Calculated properties

Q: What does r2SCAN give for InPO₄ (Cmcm) (on the lattice of BiPO4) (remark: without LO-TO splitting)?
A: The maximum zone-center phonon frequency (no LO-TO splitting) is 999 cm⁻¹.